| Crystal | Case | Theory | Remark | log10(rate/s⁻¹) per free site from the gas at 1 Torr, 100 °C | log10(rate/s⁻¹) per free site from the gas at 1 Torr, 200 °C | log10(rate/s⁻¹) per free site from the gas at 1 Torr, 300 °C | log10(rate/s⁻¹) per free site from the gas at 1 Torr, 400 °C | log10 of the rate coefficient in s⁻¹ for crossing the barrier out of the adsorbed state at 100 °C | log10 of the rate coefficient in s⁻¹ for crossing the barrier out of the adsorbed state at 200 °C |
|---|---|---|---|---|---|---|---|---|---|
| α-cristobalite SiO₂(101) with 4.9 Q3 silanols (single Si-OH) per nm² | reaction O-Mn(C5H5)* + N2H4 → O-Mn(NHNH2)* + CpH (co-reactant's ligand exchange; following O-H* + MnCp2 → O-Mn(C5H5)* + CpH; the grafted Mn is bonded to one O and one OH of the surface), 1.63 nm² supercell | transition-state theory on rev-vdW-DF2//r2SCAN+rVV10 | r2SCAN+rVV10 missed its lab check on barriers; the products lie above the transition state; the reference surface isn't in its lowest form | 1.9 | 1.6 | 1.5 | 1.4 | 1.9 | 4.1 |